Computed values

r²SCAN+rVV10 predicts that C8H6Cl3NO (Pc) has a C46 of 1.8 GPa.
DFT (r2SCAN) gives NaCaP3O9 (P-1) a C44 of 27.1 GPa, a C55 of 30.9 GPa, a C66 of 27.7 GPa, a C14 of 8.3 GPa, a C15 of -0.1 GPa and a C16 of -19.6 GPa.
DFT (r2SCAN) gives calcium zirconium sulfide (CaZrS3) (Pnma) a C11 of 102 GPa, a C12 of 51.0 GPa, a C13 of 60.1 GPa, a C22 of 139 GPa, a C23 of 52.4 GPa and a C33 of 94.5 GPa.
DFT (r2SCAN) gives Ba4PtAg3 (Pmm2) a C44 of 15.6 GPa, a C55 of 12.5 GPa and a C66 of 15.3 GPa.
DFT (r2SCAN) gives intermetallic LaScCu2Ga2 (P-3m1) a C11 of 188 GPa, a C12 of 57.8 GPa, a C13 of 40.3 GPa, a C33 of 149 GPa, a C44 of 39.4 GPa and a C14 of 6.9 GPa.
DFT (r2SCAN) gives intermetallic MgZn2Al6 (C2/m) a C46 of -0.8 GPa.
DFT (r2SCAN) predicts that AgBiPtS3 (P212121) has a C44 of 14.9 GPa, a C55 of 20.5 GPa and a C66 of 25.7 GPa.
DFT (r2SCAN) predicts that intermetallic MnCo2Ga8 (Cmmm) has a C44 of 46.6 GPa, a C55 of 37.3 GPa and a C66 of 49.3 GPa.